LiAlTiO₄ [No. 26]; r²SCAN+rVV10; net magnetic moment: 0.00 μB/atom
Na2RuO3 [C2/m]; r²SCAN+rVV10; density: 4.92 g/cm³; energy above competing phases: -15 meV/atom; cohesive energy: 4.48 eV/atom
Lu₂BiO₄I [No. 166]; DFT (PBE); net magnetic moment: 0.00 μB/atom
Ca₆GaSiN₂ [No. 225]; r2SCAN meta-GGA; net magnetic moment: 0.00 μB/atom
Sr2NiRuO6 [Fm-3m]; r2SCAN meta-GGA; formation energy: -2.00 eV/atom
RbOH [No. 38]; r2SCAN meta-GGA; net magnetic moment: 0.00 μB/atom
SrOs2As2 [I4/mmm]; r2SCAN meta-GGA; formation energy: -0.41 eV/atom
CsCl-type CoSi [No. 221], ISPIN = 1; r2SCAN meta-GGA; density: 7.00 g/cm³; cohesive energy: 4.95 eV/atom; states at Fermi level: 0.991 per eV per atom; vs experimental value: CoSi (P213): density = 6.58 g/cm³
K₃PbSb₃ [No. 8]; r²SCAN+rVV10; volume: 37.9 Å³/atom
Y₂MnCo₃ [No. 12]; r2SCAN meta-GGA; formation energy: -0.10 eV/atom
PbSiSe₃ [No. 14]; r²SCAN+rVV10; formation energy: -0.56 eV/atom
CaBe5N4 [I-4]; r2SCAN meta-GGA; density: 3.05 g/cm³; energy above competing phases: 111 meV/atom; cohesive energy: 5.16 eV/atom
Sc₃Co₄Al [No. 123]; r2SCAN meta-GGA; largest atomic moment: 1.11 μB; magnetisation: 0.00 T; size of the spin polarisation at Fermi level: 0.0 %; lead of parallel spins over the best other order: -51 meV per magnetic atom
V₆WRe [No. 200]; r2SCAN meta-GGA; bulk modulus: 232 GPa
LiCuFeF₆ [No. 102]; DFT (PBEsol); density: 4.06 g/cm³; states at Fermi level: 0.50 per eV per atom
Eu4MnS5 [I4/m]; DFT (PBE); largest atomic moment: 6.67 μB; magnetisation: 1.14 T; size of the spin polarisation at Fermi level: 100 %; lead of parallel spins over the best other order: -66 meV per magnetic atom